{"compound": "LaAuO2", "space_group": "Pnnm", "system": "+0.5% biaxial strain in the (010) plane", "method": "DFT-HSE06", "lattice constant a [angstrom]": 5.601, "b-axis length [angstrom]": 6.430, "unit-cell parameter c [angstrom]": 3.828, "mass per unit volume [g/cm^3]": 8.862, "nearest-neighbor distance averaged over all atoms [angstrom]": 2.116, "distance from gold to the closest atom in its first coordination shell [angstrom]": 2.000}
{"compound": "Mo2TiHfSi4", "space_group": "Pmm2", "method": "DFT-r2SCAN", "lattice constant a [angstrom]": 3.183, "b-axis length [angstrom]": 7.891, "unit-cell parameter c [angstrom]": 4.894, "mass per unit volume [g/cm^3]": 7.168, "nearest-neighbor distance averaged over all atoms [angstrom]": 2.584, "distance from hafnium to the closest atom in its first coordination shell [angstrom]": 2.687}